Q: What does PBEsol on rescaled r2SCAN geometries give for a free-standing 1.05 nm diameter [10-10] nanowire of Re [P63/mmc] (28 atoms per repeat, 300 K, current along the wire) (remark: not checked against measurements; functionals differ widely on its moments)?
A: The ballistic Landauer conductance is 8.09 G₀, the ballistic conductance per unit cross-sectional area is 0.732 ×10¹⁵ S/m², the Sharvin conductance per unit area relative to the bulk value is 0.633 and the σ/σ_bulk (same constant τ) is 0.250.

Q: What does r2SCAN meta-GGA give for an isolated [2-1-10] nanowire with a diameter of 1.15 nm, made of trigonal Ta2N (ditantalum nitride) [No. 164] (wire stoichiometry Ta16N8, 24 atoms in the 1D unit cell, temperature 300 K, axial current flow) (remark: not checked against measurements; magnetic here, unlike the bulk, perhaps spuriously)?
A: The ballistic Landauer conductance is 4.78 G₀, the ballistic conductance per unit cross-sectional area is 0.355 ×10¹⁵ S/m², the Sharvin conductance per unit area relative to the bulk value is 0.505, the σ/σ_bulk (same constant τ) is 0.248 and the majority-spin ballistic conductance fraction G_maj/(G_maj + G_min) is 52 %.

Q: What does PBEsol + non-self-consistent spin-orbit coupling on rescaled r2SCAN geometries give for an isolated [110] nanowire with a diameter of 0.65 nm, made of tetragonal Pt2Si (diplatinum silicide) [No. 139] (wire stoichiometry Pt8Si4, 12 atoms in the 1D unit cell, temperature 300 K, axial current flow) (remark: not checked against measurements; partly reconstructed from the ideal cut; very sensitive to the Fermi level)?
A: The ballistic Landauer conductance is 1.42 G₀, the ballistic conductance per unit cross-sectional area is 0.333 ×10¹⁵ S/m², the Sharvin conductance per unit area relative to the bulk value is 0.646 and the σ/σ_bulk (same constant τ) is 0.293.

Q: What does r2SCAN on rescaled PBEsol geometries give for an isolated [111] nanowire with a diameter of 0.47 nm, made of cubic Co (cobalt) [No. 225] (10 atoms/cell, 300 K, I ∥ wire axis) (remark: not checked against measurements; partly reconstructed from the ideal cut; a lower magnetic state may have been missed; the density wasn't fully converged)?
A: The ballistic Landauer conductance is 2.46 G₀, the ballistic conductance per unit cross-sectional area is 1.07 ×10¹⁵ S/m², the Sharvin conductance per unit area relative to the bulk value is 0.869, the σ/σ_bulk (same constant τ) is 0.968 and the majority-spin ballistic conductance fraction G_maj/(G_maj + G_min) is 61 %.

Q: What does RPBE on rescaled r2SCAN geometries give for a free-standing 0.56 nm diameter [2-1-10] nanowire of Cu2Al3 [P-3m1] (7 atoms per repeat, as Al4Cu3, 300 K, current along the wire) (remark: not checked against measurements)?
A: The conductance in the ballistic limit (Fermi energy shifted by -0.2 eV) is 2.38 G₀, the conductance in the ballistic limit (Fermi energy shifted by -0.1 eV) is 2.28 G₀, the conductance in the ballistic limit (Fermi energy shifted by +0.1 eV) is 2.12 G₀ and the conductance in the ballistic limit (Fermi energy shifted by +0.2 eV) is 2.23 G₀.

Task: estimate the PBEsol on rescaled r2SCAN geometries result for an isolated [110] nanowire with a diameter of 0.79 nm, made of tetragonal Al3Hf [No. 139] (D022, Al12Hf4 per repeat unit (16 atoms), T = 300 K, conduction along the nanowire axis) (remark: not checked against measurements; run without spin, though it may be magnetic).
Answer: conductance in the ballistic limit (Fermi energy shifted by -0.2 eV) 3.92 G₀, conductance in the ballistic limit (Fermi energy shifted by -0.1 eV) 2.86 G₀, conductance in the ballistic limit (Fermi energy shifted by +0.1 eV) 2.37 G₀ and conductance in the ballistic limit (Fermi energy shifted by +0.2 eV) 2.95 G₀

Task: estimate the r2SCAN meta-GGA result for an isolated [110] nanowire with a diameter of 0.47 nm, made of cubic AuAl2 (purple gold) [No. 225] (wire stoichiometry Al3Au, 4 atoms in the 1D unit cell, temperature 300 K, axial current flow) (remark: not checked against measurements; partly reconstructed from the ideal cut).
Answer: conductance in the ballistic limit (Fermi energy shifted by -0.2 eV) 3.21 G₀, conductance in the ballistic limit (Fermi energy shifted by -0.1 eV) 2.70 G₀, conductance in the ballistic limit (Fermi energy shifted by +0.1 eV) 2.96 G₀ and conductance in the ballistic limit (Fermi energy shifted by +0.2 eV) 2.38 G₀

Task: estimate the r2SCAN meta-GGA result for a free-standing 0.63 nm diameter [0001] nanowire of Al3Ir [P63/mmc] (16 atoms per repeat, as Al12Ir4, 300 K, current along the wire) (remark: not checked against measurements; partly reconstructed from the ideal cut; gapped, so only thermal carriers conduct and the value is very unsure; another spin state competes).
Answer: ballistic Landauer conductance 0.944 G₀, ballistic conductance per unit cross-sectional area 0.232 ×10¹⁵ S/m², Sharvin conductance per unit area relative to the bulk value 0.696 and σ/σ_bulk (same constant τ) 0.443

Task: estimate the PBEsol on rescaled r2SCAN geometries result for an isolated [110] nanowire with a diameter of 0.46 nm, made of cubic Nb3Al (triniobium aluminide) [No. 223] (wire stoichiometry Al2Nb5, 7 atoms in the 1D unit cell, temperature 300 K, axial current flow) (remark: not checked against measurements).
Answer: ballistic Landauer conductance 1.19 G₀, ballistic conductance per unit cross-sectional area 0.558 ×10¹⁵ S/m², Sharvin conductance per unit area relative to the bulk value 0.562, σ/σ_bulk (same constant τ) 0.511 and majority-spin ballistic conductance fraction G_maj/(G_maj + G_min) 59 %

Q: What does PBEsol on rescaled r2SCAN geometries give for an isolated [2-1-10] nanowire with a diameter of 0.59 nm, made of hexagonal NbSi2 (niobium disilicide) [No. 180] (wire stoichiometry Nb3Si6, 9 atoms in the 1D unit cell, temperature 300 K, axial current flow) (remark: not checked against measurements; partly reconstructed from the ideal cut; functionals differ widely on its moments)?
A: The ballistic Landauer conductance is 2.96 G₀, the ballistic conductance per unit cross-sectional area is 0.844 ×10¹⁵ S/m², the Sharvin conductance per unit area relative to the bulk value is 2.34 and the σ/σ_bulk (same constant τ) is 2.04.

Q: What does PBEsol on rescaled r2SCAN geometries give for an isolated [110] nanowire with a diameter of 2 nm, made of tetragonal WSi2 (tungsten disilicide) [No. 139] (wire stoichiometry W36Si70, 106 atoms in the 1D unit cell, temperature 300 K, axial current flow) (remark: not checked against measurements)?
A: The ballistic Landauer conductance is 9.30 G₀, the ballistic conductance per unit cross-sectional area is 0.231 ×10¹⁵ S/m², the Sharvin conductance per unit area relative to the bulk value is 1.68 and the σ/σ_bulk (same constant τ) is 0.488.

Task: estimate the PBEsol on rescaled r2SCAN geometries result for an isolated [100] nanowire with a diameter of 1.95 nm, made of cubic Mo (molybdenum) [No. 229] (60 atoms/cell, 300 K, I ∥ wire axis) (remark: not checked against measurements).
Answer: conductance in the ballistic limit (Fermi energy shifted by -0.2 eV) 34.8 G₀, conductance in the ballistic limit (Fermi energy shifted by -0.1 eV) 36.0 G₀, conductance in the ballistic limit (Fermi energy shifted by +0.1 eV) 32.5 G₀ and conductance in the ballistic limit (Fermi energy shifted by +0.2 eV) 37.5 G₀